Simulation summary

a-In–Ga–Zn–O with cation ratio In:Ga:Zn = 4:1:1, O atom (bonded to 3 In and 1 Ga; 3.82 Å from the defect) at an O vacancy (charge +2; the missing O was bonded to 3 In and 1 Zn; nearest metals In at 2.4 Å, In at 2.4 Å, In at 2.5 Å, Zn at 2.5 Å and Zn at 3.2 Å)
functional: r2SCAN meta-GGA
remark: not checked against measurements; a learned potential made the glass; without the cell's charged background, about 0.2 eV higher per unit of positive charge; with the core hole its sign may differ
initial-state O 1s binding-energy shift (relative to its element's mean in the defect-free film): 0.56 eV
initial-state O 1s binding-energy shift (relative to the same atom without the defect): -0.03 eV

gaseous S2Cl2, name: disulfur dichloride
functional: r²SCAN-D4//ωB97X-D3(BJ)
adiabatic ionization energy: 9.24 eV

m-HfO₂ (1̄01) slab in vacuum (P21/c, 8 cation layers), adsorbate density 1 H₂O/35 Å² on each face
functional: r²SCAN on r²SCAN+rVV10 geometries
remark: not checked against measurements
energy relative to the bulk monoclinic (P21/c) phase and free H2O at 0 K: 197.6 meV per cation

intermediate of the gas-phase ligand exchange Cu(iPr-amd) + AlH(CH3)2 → CuH + Al(iPr-amd)(CH3)2, singlet, with both the old and the new bonds; iPr-amd: N,N'-diisopropylacetamidinate
functional: ωB97X-D3(BJ)
Al-N distance (bond that the reaction forms): 1.97 Å
Al-N Mayer bond order (bond that the reaction forms): 0.65

Ir(111), with a quarter layer of O in fcc hollows (2×2), surface Ir atom (bonded to O and 9 Ir, and to C of the adsorbate; 1.0 Å below the adsorbate-free surface's top heavy atom) beside intact adsorbed COS, coverage 0.98 per nm²
functional: r²SCAN on r²SCAN+rVV10 geometries
remark: at best metastable, as a reacted form is lower
Bader charge of Ir (ground state): 0.29 e
Bader charge of Ir (with the core hole, counting its charge): 0.12 e

tetragonal TiBaO₃ (P4mm), interstitial Ru atom (Ruᵢ)
functional: DD-RSH-CAM
remark: the perfect host is probably unstable at 0 K; a lower state may be missing; this method missed its lab check on levels
zero phonon line (hole capture at charge +2): 2.38 eV
relaxation energy (hole capture at charge +2): 1.08 eV
mean phonon energy (hole capture at charge +2): 62 meV
lower bound on the Huang Rhys factor (hole capture at charge +2): 17.4
classical barrier to nonradiative capture (hole capture at charge +2): 0.39 eV
emission peak if radiative (hole capture at charge +2): 1.29 eV

non-crystalline Al₂O₃ with 7.2 surface OH groups per square nanometer, reaction Si(nPr)Cl3 → SiC3H7Cl2* + Cl* (Si(nPr)Cl3 = trichloro(propyl)silane), 1.11 nm² periodic slab model
functional: optB88-vdW//r²SCAN+rVV10
remark: r2SCAN+rVV10 missed its lab check on barriers; includes a surface proton's move; one patch of a glass that a learned potential made; the slab has a lower form
activation barrier (from the adsorbed state): 0.40 eV

amorphous In-Ga-Zn oxide (In:Ga:Zn = 3:1:1), O atom (of a hydroxyl; neighbours In at 2.24 Å (which has 5 O), In at 2.33 Å (6 O), In at 2.37 Å (6 O), Zn at 2.49 Å (5 O); H at 0.972 Å; 0.97 Å from the defect) at interstitial H (charge +1; as a hydroxyl; nearest metals Zn at 2.5 Å, In at 2.7 Å, Zn at 2.7 Å, In at 2.8 Å and Zn at 2.8 Å)
functional: r2SCAN meta-GGA
remark: not checked against measurements; a learned potential made the glass; without the cell's charged background, about 0.2 eV higher per unit of positive charge; with the core hole its sign may differ
initial-state O 1s binding-energy shift (relative to its element's mean in the defect-free film): 0.41 eV
initial-state O 1s binding-energy shift (relative to the same atom without the defect): 0.98 eV